DFT results

crystal & symmetry & case & functional & remark & result & experiment \\
\hline
Ca$_{3}$SeC$_{3}$ & Cmmm & +1% axial strain in the [010] direction & DSH & - & calculated band gap 1.50 eV & - \\
ordered Hg$_{0.2}$Zn$_{0.8}$Te & R3m & -1.5% axial strain in the [1-100] direction & HSE06 & - & calculated smallest direct gap 1.226 eV; energy relative to the unstrained cell 1.252 meV/atom; uniaxial stress, positive in tension -0.876 GPa & - \\
Al$_{4}$InP$_{3}$N$_{2}$ & R3m & - & AM05 & - & density of states within about 0.2 eV of the Fermi level 0.073 states/eV per atom & - \\
ZnMgKBO$_{3}$Cl$_{2}$ & R3 & - & SevenNet-l3i5+D3(BJ) (machine-learned potential) & - & volume 20.9 Å³/atom & - \\
SnGaZn$_{4}$Y$_{6}$ & C2/m & - & PBEsol & - & density of states within about 0.4 eV of the Fermi level 0.702 states/eV per atom; shear modulus (Hill average) 37.84 GPa; Young's modulus (Hill average) 95.90 GPa; Poisson's ratio (Hill average) 0.267; longitudinal speed of sound in a polycrystal 4.438 km/s; transverse speed of sound in a polycrystal 2.502 km/s & - \\
ordered InP$_{0.5}$As$_{0.25}$Sb$_{0.25}$ & R3m & - & GFN1-xTB (tight binding) & - & volume 28.6 Å³/atom & - \\
ordered SrCaMgAs$_{0.5}$P$_{1.5}$ & Cm & shear strain of +0.75% between the [001] and [010] directions & HSE06 & - & calculated smallest direct gap 2.045 eV; energy relative to the unstrained cell 0.174 meV/atom; shear stress 0.295 GPa & - \\
ZnBeSe$_{2}$ & P-4m2 & - & CHGNet 0.3.0 (machine-learned potential) & - & volume 20.0 Å³/atom & - \\
Au$_{5}$Nb & Cmmm & -1.6% axial strain in the [001] direction & MACE-MPA-0 (machine-learned potential) & doubtful: it relaxed to a cell whose proportions differ from the given one's by over 8% & lowest optical phonon at the zone centre (negative if imaginary) 57.52 cm⁻¹ & - \\
CsCl-type RhIn & Pm-3m & -1.6% biaxial strain in the (110) plane & WC & - & calculated band gap 0.00 eV & - \\
LaKGeF$_{6}$ & P3 & - & PBEsol & - & hole mass (harmonic mean over directions) 2.720 m_e; shear modulus (Hill average) 20.65 GPa; Young's modulus (Hill average) 53.29 GPa; elastic constant C11 66.22 GPa; elastic constant C12 23.45 GPa & - \\
ZrZn$_{2}$O$_{4}$ & Fd-3m & - & r2SCAN+rVV10 & doubtful & hole mass (harmonic mean over directions) 1.266 m_e & - \\
MoTaNb$_{2}$ & Pmmm & - & r²SCAN & - & transverse speed of sound in a polycrystal 1.984 km/s; elastic Debye temperature 258.4 K & - \\
Al2O3 & Pbcn & - & r2SCAN+D4 & - & static permittivity 11.4 & Al2O3 (corundum, R-3c): static permittivity 9.8 (substrate ceramic) \\
wurtzite zinc(II) selenide & P6$_{3}$mc & shear strain of +1.8% between the [11-20] and [1-100] directions & r2SCANh & - & calculated smallest direct gap 2.485 eV & unstrained ZnSe (wurtzite, P63mc): band gap 2.8 eV \\
SnCd$_{2}$SeS$_{3}$ & Cm & - & PBEsol & doubtful & hole mass (harmonic mean over directions) 0.403 m_e & - \\